First-principles data

According to GGA-PBEsol, a 2D slab of NbWTe3S has a ΔH_f of -0.36 eV atom⁻¹.

At the r²SCAN level, Sn3PbGe4Si4 in Cm shows a ΔH_f of 0.13 eV atom⁻¹.

At the MACE-MPA-0 (machine-learned potential) level, CoPt in Pmma shows a ΔH_f of -0.08 eV atom⁻¹. As measured, CoPt (P4/mmm) has a formation enthalpy of -26.8 kJ/mol (ordered).

At the LDA level, MgPb4SnSe2S4 in Pm shows a ΔH_f of -0.77 eV atom⁻¹.

According to GGA-PBE, Ga5AsSb4 in Imm2 has a ΔH_f of -0.19 eV atom⁻¹.

According to rVV10, GeBi2Te4 in R-3m has a ΔH_f of -0.19 eV atom⁻¹. When GeBi2Te4 (R-3m) is measured, the formation enthalpy is -114 kJ/mol, or -0.169 eV/atom.

According to GGA-PBE, PtNiGe2 in Pmn21 has a ΔH_f of -0.35 eV atom⁻¹.

At the RPBE level, Ba2ZrTiO6 in Pmm2 (remark: doubtful: it includes the strain energy of another functional's geometry) shows a ΔH_f of -2.98 eV atom⁻¹.

According to PBE+D3(BJ), Al3InN4 in P3m1 has a ΔH_f of -1.06 eV atom⁻¹.

According to LDA, Sn2SiGeO8 in Pmmm (remark: doubtful: it includes the strain energy of another functional's geometry) has a ΔH_f of -2.14 eV atom⁻¹.

At the MACE-MPA-0 (machine-learned potential) level, Zn2HfSnO6 in R3 shows a ΔH_f of -2.24 eV atom⁻¹.

At the GGA-PBEsol level, InAlO3 in Cm shows a ΔH_f of -2.21 eV atom⁻¹.